Computed values

W3Mo5 in Im-3m, #229, Fe-for-Mo substitution (next to 8 Mo), 1 in 20 / BEEF-vdW (remark: doubtful) / cell spin magnetic moment: 3.124 μB
Ba2LaTaO6 in R-3, #148, Na-for-Ta substitution, 1 in 4 / r²SCAN (remark: doubtful) / cell spin magnetic moment: 2 μB
US2O9 in P-1, #2, N-for-O substitution (site 2 of 9), 5.56% N / TASK / cell spin magnetic moment: 0.980 μB / largest single-site spin moment (m_max): 0.567 μB
Ba5B4O10F2 in C2/c, Ge substituting for B (site 2 of 2), 1 in 8 / r²SCAN / cell spin magnetic moment: 1 μB / largest single-site spin moment (m_max): 0.150 μB
RbH4VO2F4 in C2/c, neutral O vacancy, 24-atom cell / GGA-PBEsol / cell spin magnetic moment: 4 μB / largest single-site spin moment (m_max): 1.604 μB
wurtzite-kesterite Cu2ZnSiS4, Br-for-S substitution (site 2 of 4), 1 in 16 / GGA-PBEsol / cell spin magnetic moment: 1 μB / largest single-site spin moment (m_max): 0.237 μB
Cs2K2HgAs2 in R-3m, neutral Cs vacancy, 28-atom cell / GGA-PBEsol (remark: doubtful) / cell spin magnetic moment: 0.095 μB / largest single-site spin moment (m_max): 0.006 μB
monoclinic LaVO4, As-for-O substitution (site 1 of 4), 1 in 16 / DFT-LDA / cell spin magnetic moment: 1 μB / largest single-site spin moment (m_max): 0.682 μB
tetradymite (Bi2Te2S), Si-for-Bi substitution, 1 in 14 / DFT-LDA / cell spin magnetic moment: 0.926 μB / largest single-site spin moment (m_max): 0.349 μB
Fe3Nb3SO11 in P1, #1, middle pair / HSE (remark: not the ground state; doubtful: the run may have ended in a false, metastable or unconverged electronic or spin state) / cell spin magnetic moment: 28 μB
Al7P2As5 in I-4m2, #119, neutral Al-on-As antisite defect (site 2 of 3), 70-atom cell / r²SCAN / cell spin magnetic moment: 2 μB / largest single-site spin moment (m_max): 0.364 μB
zinc blende HgSe, Ir-for-Hg substitution, 1 in 16 / AM05 (remark: doubtful: the moment doesn't fit the electron count, so bands are partly filled on this k-mesh) / cell spin magnetic moment: 1.598 μB / largest single-site spin moment (m_max): 0.696 μB
Mg2Zn2S3Se in R3m, Ga substituting for Zn (next to 4 S), 1 in 8 / r²SCAN (remark: doubtful: the moment doesn't fit the electron count, so bands are partly filled on this k-mesh) / cell spin magnetic moment: 0.630 μB / largest single-site spin moment (m_max): 0.165 μB
KAsS3 in P1, #1, Cl-for-S substitution (2-fold site), 1 in 18 / DFT-LDA / cell spin magnetic moment: 1 μB / largest single-site spin moment (m_max): 0.307 μB
HfZr2S4Se2 in P3m1, #156, Lu-for-Hf substitution, 1 in 4 / r²SCAN+D3(BJ)-ATM (remark: doubtful) / cell spin magnetic moment: 0.000 μB / largest single-site spin moment (m_max): 0.000 μB
In6GaNAs6 in Cm, neutral In-on-As antisite (site 3 of 6), 42-atom cell / DFT-LDA (remark: doubtful) / cell spin magnetic moment: 0.443 μB / largest single-site spin moment (m_max): 0.109 μB
B-V2O5, Pt-for-vanadium substitution, 8.33% Pt / r²SCAN+D3(BJ)-ATM / cell spin magnetic moment: 1 μB / largest single-site spin moment (m_max): 0.422 μB
chalcopyrite ZnSiAs2, Mn-for-Si substitution, 1 in 10 / r²SCAN / cell spin magnetic moment: 3 μB / largest single-site spin moment (m_max): 3.730 μB
CdHgSSe in Cm, #8, Bi-for-S substitution (site 1 of 4), 1 in 8 / GGA-PBEsol (remark: doubtful) / cell spin magnetic moment: 0.222 μB / largest single-site spin moment (m_max): 0.052 μB
WV2O6 in P4_2/mnm, #136, Mn-for-vanadium substitution, 1 in 8 / HSE12s / cell spin magnetic moment: 18 μB / largest single-site spin moment (m_max): 3.755 μB
Cs2ZnSi in Cmcm, #63, neutral vacancy on the Si sublattice, 32-atom cell / GGA-PBEsol (remark: doubtful: the moment doesn't fit the electron count, so bands are partly filled on this k-mesh) / cell spin magnetic moment: 0.999 μB / largest single-site spin moment (m_max): 0.028 μB
wolframite-type ScNbO4, P-for-O substitution (next to 1 Nb and 2 Sc), 1 in 16 / r²SCAN / cell spin magnetic moment: 1 μB / largest single-site spin moment (m_max): 0.409 μB
Fe2O3 in R-3c, #167, Te-for-Fe substitution, 1 in 16 / HISS / cell spin magnetic moment: 72 μB / largest single-site spin moment (m_max): 4.239 μB
KAt in Fm-3m, neutral K vacancy, 32-atom cell / GGA-PBEsol (remark: doubtful) / cell spin magnetic moment: 0.233 μB / largest single-site spin moment (m_max): 0.025 μB